Benchmark for BBr3 (P63/m)

Density. Calculations give 3.5 g/cm³ with r2SCAN+rVV10, 3.541 g/cm³ with DFT-r2SCAN, 3.36 g/cm³ with r2SCAN+D4 and 2.986 g/cm³ with HSE06+D3. In the lab it is 3.41 g/cm³ (hexagonal, calculated from crystal structure).